delta-CaTeO3 by r2SCAN+rVV10 → conduction-band effective mass 2.20 m_0
LiVO2 (space group C2/m) by r2SCAN+U → conduction-band effective mass 3.10 m_0
FrPdH (space group Cmcm) by r2SCAN+rVV10 → conduction-band effective mass 0.60 m_0
InGa4S7 (space group Pmn21) by r2SCAN+rVV10 → conduction-band effective mass 3.60 m_0